r²SCAN gives Co1 Ru1 Zr2(110) surface (space group Fm-3m, #225) a surface energy of 2.03 J m⁻². PBEsol gives Al1 Ir3 Si3(110) surface (space group P4_1, #76) a surface energy of 2.25 J m⁻². r2SCAN+rVV10 gives Cs1 Nd1 Te2(0001) surface (space group R-3m, #166) a surface energy of 0.44 J m⁻². r²SCAN gives Al4 Ba1 La4 Li10 O20 Si1(001) surface (space group I-42m, #121) a surface energy of 0.93 J m⁻².